First-principles data

zinc-blende ZnSe (space group F-43m), N on Se's site by HSE06, relaxed -> donor ionization energy E$_{C}$ − E$_{D}$ (hybrid DFT, relaxed geometry) 2.41 eV, defect acceptor level E$_{A}$ − E$_{V}$ (relaxed hybrid DFT) 0.10 eV, hybrid-functional deepest level of the relaxed defect, measured from the nearer band edge 0.10 eV